First-principles data

At the DFT-r2SCAN level, BaLa2Si28N40 in P1 shows a D_calc of 3.44 g/cm³, an energy above the lowest-energy combination of other phases of 60 meV atom⁻¹ and a cohesive energy Ec of 5.97 eV atom⁻¹.
According to DFT-r2SCAN, TlBa4InTa2O12 (1 1 0) in P4/m, No. 83 has an E_surf of 1.2 J m⁻².